First-principles data

Calculations on Zr substituting for W in WMoGe2Si2 in Amm2 (1 in 6) with r²SCAN yield a lattice parameter a of 4.638 Å, a unit-cell parameter b of 4.642 Å, a lattice constant c of 8.054 Å, a ⟨d⟩ from the doped site to its 10 NNs of 2.721 Å and a per-atom volume change ΔV/V_0 of 1.713 %. Calculations on Ni substituting for Cd in CdCN2 in R-3m (1 in 8) with GGA-PBEsol yield a lattice parameter a of 3.475 Å, a lattice constant c of 14.39 Å, a ⟨d⟩ from the doped site to its 6 NNs of 2.145 Å and a per-atom volume change ΔV/V_0 of -3.614 %.